DFT results

Task: estimate the r2SCAN+rVV10 result for the tetragonal polymorph of ZrO2 (P42/nmc) with 6.25% of its cation sites taken by Lu and 6.25% by Ta (zero stress, one Zr28Lu2Ta2O64 special quasirandom structure (SQS)) (remark: this method missed its lab check).
Answer: mean static permittivity (at fixed strain) 51.2, lowest principal static permittivity (at fixed strain) 20.0, middle principal static permittivity (at fixed strain) 58.2 and highest principal static permittivity (at fixed strain) 75.4

Task: estimate the LDA result for (La, Ta) co-doped monoclinic Hf0.5Zr0.5O2 (P21/c) with 12.5% La and 12.5% Ta on the cation sites (zero stress, one Hf12Zr12La4Ta4O64 special quasirandom structure (SQS)).
Answer: mean static permittivity (at fixed strain) 20.9, lowest principal static permittivity (at fixed strain) 16.7, middle principal static permittivity (at fixed strain) 21.9 and highest principal static permittivity (at fixed strain) 24.2

Q: What does LDA give for TiO2:Al,Mo (rutile, 2 Al_Ti + 1 Mo_Ti in 8 f.u.) (most stable arrangement identified, unstressed, Imm2 (No. 44), ideal rutile frame with a ≤ b, mechanically clamped monodomain at 0 K) (remark: the same calculation in r2SCAN+rVV10 missed its lab check; the cell is polar, so this may be a frozen ferroelectric's response; undoped rutile TiO2 comes out much too soft)?
A: The mean static permittivity is 40.7, the static permittivity along a is 35.5, the static permittivity along b is 35.5 and the static permittivity along c is 50.9.

Q: What does r2SCAN+rVV10 give for Zr-doped Pca21 HfO2, 50% of cation sites, with (100)-layered dopants occupying adjacent cation planes in sequence (supercell of Hf16Zr16O64, σ_ij = 0 for all components)?
A: The mean static permittivity (at fixed strain) is 22.9, the static permittivity along the long axis a (at fixed strain) is 20.0, the static permittivity along b (at fixed strain) is 24.8 and the static permittivity along the polar axis c (at fixed strain) is 23.8.

Q: What does PBEsol give for Ti-doped t-ZrO2 (P42/nmc, 6.25% Ti on cation sites) (in-plane cell vectors of the polar phase's (001) plane scaled by -2% biaxial strain, own orientation of lowest energy, one special quasi-random Zr30Ti2O64 cell) (remark: the same calculation in r2SCAN+rVV10 missed its lab check)?
A: The mean static permittivity (at fixed strain) is 42.2, the static permittivity normal to the film (at fixed strain, with its fourfold axis along the film's normal) is 20.0, the lowest principal static permittivity (at fixed strain) is 20.0, the middle principal static permittivity (at fixed strain) is 48.2 and the highest principal static permittivity (at fixed strain) is 58.5.

Q: What does r²SCAN give for tetragonal (P42/nmc) ZrO2 with Sr on 6.25% of the cation sites and Mo on 6.25% of the cation sites (stress-free, one quasi-random Zr28Sr2Mo2O64 cell) (remark: the same calculation in r2SCAN+rVV10 missed its lab check)?
A: The mean static permittivity (at fixed strain) is 38.9, the lowest principal static permittivity (at fixed strain) is 24.0, the middle principal static permittivity (at fixed strain) is 44.2 and the highest principal static permittivity (at fixed strain) is 48.5.

Task: estimate the LDA result for monoclinic (P21/c) HfO2 with Cd on 3.12% of the cation sites and compensating vacancies on 1.56% of the O sites (stress-free, one quasi-random Hf31CdO63 cell).
Answer: mean static permittivity (at fixed strain) 17.3, lowest principal static permittivity (at fixed strain) 14.3, middle principal static permittivity (at fixed strain) 18.1 and highest principal static permittivity (at fixed strain) 19.5

Q: What does PBEsol give for tetragonal (P42/nmc) HfO2 (clamped to the polar phase's (011) plane at +2% biaxial strain, in its own lowest orientation) (remark: the same calculation in r2SCAN+rVV10 missed its lab check; the tetragonal cell is distorted, and is tetragonal only on average)?
A: The mean static permittivity (at fixed strain) is 29.5, the static permittivity normal to the film (at fixed strain, with its fourfold axis in the film's plane) is 37.7, the lowest principal static permittivity (at fixed strain) is 18.6, the middle principal static permittivity (at fixed strain) is 32.3 and the highest principal static permittivity (at fixed strain) is 37.7.